Simulation summary

Formula; Symmetry; Functional; Average electron effective mass [mₑ]
ordered RbBe₄As₂.₅P₀.₅; P2/m; r2SCAN meta-GGA; 0.32